DFT results

optPBE-vdW run on La2Pd2SiAs (P-6m2), (11-20) surface, 4.3 Å film finished: work function φ = 3.85 eV
DFT-PBEsol run on CsKO2 (C2/c, No. 15), neutral v(Cs), supercell size: 32 atoms finished: M_tot per cell = 1 Bohr magnetons
DFT-r2SCAN run on (11-20)-oriented HgS2Sn surface (P-3m1, No. 164), 7.3 Å thin film finished: calculated smallest valence-to-conduction band gap at the same k-point = 1.260 eV
DFT-PBEsol run on CdHg5S2Se2Te2 (C2, No. 5) (remark: doubtful: it relaxed to a cell whose proportions differ from the given one's by over 8%) finished: enthalpy of formation = -0.22 eV/atom
DFT-r2SCAN run on Hf2O8TiW (Pm, No. 6), Cl(O) (site 6 of 8), on 1 of 16 sublattice sites finished: a = 4.828 Å, cell parameter along the b axis = 3.193 Å, c lattice constant = 9.616 Å, average bond length at the dopant site (3 nearest neighbors) = 2.415 Å, per-atom volume change ΔV/V_0 = 4.559 %
BLYP run on CdAs2 (I4122), Bi substituting for Cd, 1 in 8 (remark: doubtful: the moment doesn't fit the electron count, so bands are partly filled on this k-mesh) finished: M_tot per cell = 0.512 Bohr magnetons, maximum local spin moment = 0.126 Bohr magnetons
DFT-r2SCAN run on CoLaSb2 (P4/nmm, No. 129) finished: electronic density of states near the Fermi level (within about 0.4 eV) = 0.556 states/eV per atom, spin polarization near E_F = -23.78 %, maximum local spin moment = 1.323 Bohr magnetons
MACE-MPA-0 (machine-learned potential) run on ZrTiNi2Ge2 (R3m) finished: elastic tensor component C44 = 62.53 GPa, ν_VRH = 0.295, longitudinal sound velocity v_l (polycrystalline) = 5.802 km/s, polycrystalline shear wave velocity = 3.127 km/s, θ_D from elastic constants = 411.4 K
HISS run on CoPt2O6 (P-31m) finished: electronic density of states near the Fermi level (within about 0.2 eV) = 0.191 states/eV per atom, spin polarization near E_F = -100 %, maximum local spin moment = 2.901 Bohr magnetons
MACE-MPA-0 (machine-learned potential) run on CdMgO5Zn3 (Cm, No. 8), neutral v(Zn) (site 2 of 3), 30-site supercell, all Δμ = 0 relative to the elemental phases finished: E_f = 4.66 eV
DFT-HSE06 run on Cd2SeTe2Zn (P3m1, No. 156), Sb(Te) (site 3 of 4), on 1 of 16 sublattice sites finished: calculated largest gap near E_F = 0.532 eV, calculated HOMO-LUMO gap = 0.000 eV
DFT-r2SCAN run on Ge2Si13Sn (Cm, No. 8), neutral v(Si) (site 6 of 9), 32-site supercell, all Δμ = 0 relative to the elemental phases (remark: doubtful: it includes the strain energy of another functional's geometry) finished: E_f = 2.09 eV